First-principles data

## CdCl₂ (cadmium chloride) [R-3m], +1% isotropic strain within the (0001) plane
r2SCAN+D3(BJ)-ATM results
static dielectric constant: 6.5

## Cu2ScAlO4 [P-3m1]
HSE06 results
computed band gap: 3.31 eV

## Bi3Sb3SeS2Te6, sheet, -1.6% biaxial strain in its plane
LDA results
energy relative to the unstrained cell: 4.162 meV/atom
mean in-plane stress, positive in tension: -1.395 N/m

## intermetallic Mg₁₄ZnSn [Amm2]
PBE results
formation energy: -0.02 eV/atom

## LuLaTe₆ (lutetium lanthanum telluride) [Amm2]
PBE+D3(BJ) results
computed band gap: 0.00 eV

## Li₂Co₃NbO₈ (lithium cobalt niobium oxide) [R-3m], -3% strain along [1-100], no Poisson relaxation
PBE results
electron effective mass: 1.21 m_e

## Sr₂SnMnO₆ (strontium tin manganese oxide) [P-3m1]
PBEsol results
remark: not the ground state; doubtful
electron effective mass: 1.32 m_e

## Zr₂HfO₆ (zirconium hafnium oxide) [P-3m1]
SCAN results
computed smallest direct gap: 4.130 eV

## intermetallic MoW₂ [Fmmm]
PBE results
remark: doubtful
mean Fermi velocity: 7.857 10⁵ m/s

## wurtzite AlSb
r2SCAN0 results
computed smallest direct gap: 2.555 eV
experiment: AlSb (zincblende, F-43m): smallest direct gap 2.3 eV (295 K, critical point E0, electroreflectance)

## MgAl₃B₈ (magnesium aluminum boride) [Pmmm]
PET-OMat-S (machine-learned potential) results
volume: 8.7 Å³/atom

## intermetallic In₅Sn [R32]
PBEsol results
density: 7.426 g/cm³
mean distance to the nearest neighbour: 3.299 Å
lattice constant a: 5.747 Å
lattice constant c: 16.25 Å
mean distance from the In site to its 12 nearest neighbours: 3.317 Å

## MoZrN₂ (molybdenum zirconium nitride) [P-6m2], constrained to the HfZrN₂ lattice
LDA results
computed band gap: 0.00 eV

## TiNbO4 [Pmma], -2.25% uniaxial strain along [010], other dimensions held
MACE-MPA-0 (machine-learned potential) results
energy relative to the unstrained cell: 3.910 meV/atom
uniaxial stress, positive in tension: -3.015 GPa

## Ag2 K2 Se1 Te1 [P4mm]
PBEsol results
lowest optical phonon at the zone centre (negative if imaginary): 22.40 cm⁻¹

## ordered WS₀.₂₅Se₁.₇₅ [Pm], -0.5% isotropic strain within the (001) plane
PET-OMAD-S+D3(BJ) (machine-learned potential) results
volume: 18.4 Å³/atom

## La₂YLuO₆ (lanthanum yttrium lutetium oxide) [P3m1]
PBE results
volume: 14.8 Å³/atom

## TiSnS₄ (titanium tin sulfide) [P-3m1], +2.4% isotropic strain within the (0001) plane
PET-MAD-S 1.6+D3(BJ) (machine-learned potential) results
remark: without LO-TO splitting
highest zone-center phonon: 368 cm-1

## inverse perovskite Ba₃PbO [Pm-3m]
LDA results
shear modulus (Hill average): 27.50 GPa
Young's modulus (Hill average): 68.13 GPa
elastic constant C11: 79.89 GPa
elastic constant C12: 25.23 GPa
elastic constant C44: 27.62 GPa
Poisson's ratio (Hill average): 0.239

## TiMoN₂ (titanium molybdenum nitride) [Pmm2]
PBE results
remark: doubtful
density of states within about 0.2 eV of the Fermi level: 0.080 states/eV per atom

## Cl3 Cs2 I3 Sn1 [R3m]
PBE results
electron effective mass: 0.31 m_e

## intermetallic Zr₁₀AlPb₆Sn [P-31m], +2.25% strain along [11-20], no Poisson relaxation
PBEsol results
density of states within about 0.4 eV of the Fermi level: 0.624 states/eV per atom
energy relative to the unstrained cell: 6.642 meV/atom
uniaxial stress, positive in tension: 4.206 GPa

## La₃FeAl₂O₉ (lanthanum iron aluminum oxide) [P4/mmm]
revPBE results
density of states within about 0.4 eV of the Fermi level: 0.186 states/eV per atom
spin polarisation near the Fermi level: -58.54 %

## ScY₂AlN₄ (scandium yttrium aluminum nitride) [P4mm]
TPSS results
remark: doubtful: the gap is so narrow that the bands may be inverted
electron effective mass: 0.20 m_e